V2CrCo (space group P4/mmm)
functional: r²SCAN
ε2 at 0.5 eV excluding the intraband (Drude) term: 41
ε2 at 0.75 eV excluding the intraband (Drude) term: 39
ε2 at 1 eV excluding the intraband (Drude) term: 40
ε2 at 1.25 eV excluding the intraband (Drude) term: 35
ε2 at 1.5 eV excluding the intraband (Drude) term: 29
ε2 at 2 eV excluding the intraband (Drude) term: 28

orthorhombic LaPd2Ag (space group Pmmn)
functional: r²SCAN
ε2 at 3 eV excluding the intraband (Drude) term: 13
ε2 at 5 eV excluding the intraband (Drude) term: 7.4

Sc2WRh9 (space group P4/mmm)
functional: r²SCAN
ε2 at 0.5 eV excluding the intraband (Drude) term: 69
ε2 at 0.75 eV excluding the intraband (Drude) term: 54
ε2 at 1 eV excluding the intraband (Drude) term: 63
ε2 at 1.25 eV excluding the intraband (Drude) term: 55
ε2 at 1.5 eV excluding the intraband (Drude) term: 44
ε2 at 2 eV excluding the intraband (Drude) term: 35

tetragonal Sr2Ag3Zn4Ga (space group P-4m2)
functional: r²SCAN
ε2 at 3 eV excluding the intraband (Drude) term: 4.5
ε2 at 5 eV excluding the intraband (Drude) term: 3.8

hexagonal Ta3GeB2 (space group P63/mmc)
functional: r²SCAN
ε2 at 0.5 eV excluding the intraband (Drude) term: 21
ε2 at 0.75 eV excluding the intraband (Drude) term: 25
ε2 at 1 eV excluding the intraband (Drude) term: 29
ε2 at 1.25 eV excluding the intraband (Drude) term: 22
ε2 at 1.5 eV excluding the intraband (Drude) term: 24
ε2 at 2 eV excluding the intraband (Drude) term: 23

rhombohedral Y2BiAs (space group R-3m)
functional: r²SCAN+rVV10
ε2 at 0.5 eV excluding the intraband (Drude) term: 4.1
ε2 at 0.75 eV excluding the intraband (Drude) term: 6.5
ε2 at 1 eV excluding the intraband (Drude) term: 10
ε2 at 1.25 eV excluding the intraband (Drude) term: 13
ε2 at 1.5 eV excluding the intraband (Drude) term: 13
ε2 at 2 eV excluding the intraband (Drude) term: 9.9

tetragonal LuRh4B4 (space group I41/acd)
functional: r²SCAN
ε2 at 0.5 eV excluding the intraband (Drude) term: 86
ε2 at 0.75 eV excluding the intraband (Drude) term: 47
ε2 at 1 eV excluding the intraband (Drude) term: 25
ε2 at 1.25 eV excluding the intraband (Drude) term: 22
ε2 at 1.5 eV excluding the intraband (Drude) term: 26
ε2 at 2 eV excluding the intraband (Drude) term: 21

monoclinic Zr2Te (space group C2/m)
functional: r²SCAN+rVV10
ε2 at 0.5 eV excluding the intraband (Drude) term: 54
ε2 at 0.75 eV excluding the intraband (Drude) term: 36
ε2 at 1 eV excluding the intraband (Drude) term: 25
ε2 at 1.25 eV excluding the intraband (Drude) term: 21
ε2 at 1.5 eV excluding the intraband (Drude) term: 19
ε2 at 2 eV excluding the intraband (Drude) term: 15